compound & symmetry & system & theory & result \\
\hline
monoclinic ordered Ge1.5Si1.5N4 & C2 & +1% biaxial strain in the (010) plane & PBE0@PBE & computed lowest direct band-gap energy E_dir 5.211 eV \\
rock-salt SrO & - & +2% uniaxial strain along [001], other dimensions held & rigid-ion Morse (force field) & strain energy per atom 3.323 meV/atom; axial stress under uniaxial loading (tensile positive) 2.987 GPa \\
hexagonal MoPb2 & P6422 & -0.75% uniaxial strain along [1-100] & PBEsol & a 5.406 Å; c lattice constant 7.562 Å; volumetric mass density 13.21 g cm⁻³; ⟨dNN⟩ 2.954 Å; minimum first-shell coordination distance d_min of Pb 2.953 Å; first-shell Pb bond distance (max.) 3.774 Å \\
orthorhombic CoNi3Si8 & Pmmm & +0.75% biaxial strain in the (001) plane & PET-OMat-S (machine-learned potential) & strain energy per atom 0.941 meV/atom; average in-plane normal stress (+ tensile, − compressive) 1.531 GPa \\
trigonal ScYN2 & P3m1 & on the lattice of ScInN2 & r²SCAN & effective mass of electrons 0.61 m_e \\
trigonal AlInGa2O6 & P-3m1 & - & PBEsol & volumetric mass density 5.857 g cm⁻³; ⟨dNN⟩ 1.961 Å; a 3.211 Å; c lattice constant 11.97 Å; average nearest-neighbor distance at the 6-coordinate Al site 2.052 Å \\
monoclinic ordered In0.75Al0.25N & Cm & - & r²SCAN & effective mass of electrons 0.10 m_e \\
cubic Cs2TaNbO6 & Fm-3m & - & WC & effective mass of electrons 0.40 m_e \\